{"compound": "Ba2CoO4", "space_group": "C2/m, no. 12", "method": "r2SCAN", "formation energy [eV atom⁻¹]": -2.26}